Calculated properties

| compound | space group | method | result | observed |
|---|---|---|---|---|
| PbSe5U2 | P21/c, No. 14 | r2SCAN+rVV10 | electrons per atom (filled shells, Pb 6s) 1.9; band centre from the valence band top (filled shells, Pb 6s) -7.68 eV; electrons per atom (filled shells, Pb 6p) 1.5; electrons per atom (filled shells, U 6d) 2.4; electrons per atom (filled shells, U 5f) 2.9; band centre from the valence band top (filled shells, U 5f) -0.81 eV | - |
| CoSi3V12 | Pmmm, No. 47 | r²SCAN | absorption of a small sphere in water (400 to 700 nm) 11 μm²/μm³; absorption of a small sphere in water (700 to 1350 nm) 3.0 μm²/μm³ | - |
| Tl2CN2 | P-1 | r2SCAN+rVV10 | electron mass within layers 0.60 m_e; electron density of states mass 1.2 m_e; effective density of conduction states at 300 K 3.2e+19 per cm³; distance to the next conduction band 0.24 eV; hole mass 0.72 m_e; hole mass within layers 0.70 m_e | - |
| P2O5 | Fdd2 | r²SCAN | gap slope with pressure 53.1 meV/GPa; calculated gap slope with log volume -1.73 eV; calculated least direct gap slope with log volume -1.73 eV; hydrostatic bulk modulus 32.5 GPa | P2O5 (amorphous): bulk modulus 24.8 GPa (293 K) |